First-principles data

monoclinic Mo₂SiP in P2₁/c, 2/2 SL by PBEsol+DMFT => largest lasting moment of a d shell in the paramagnet 0.146 μB, largest instantaneous moment of a d shell 1.756 μB, mass enhancement of the quasiparticles 1.139
monoclinic Sr₂Sb₂O₄BrCl in Pm, 1/1 SL by MACE-MPA-0 (machine-learned potential) => formation energy -2.19 eV/atom